When Hf2CaPbO6 [P4/mmm] is calculated with LDA, the lowest q = 0 optical phonon frequency ν_opt (minus sign if imaginary) is -162.1 1/cm.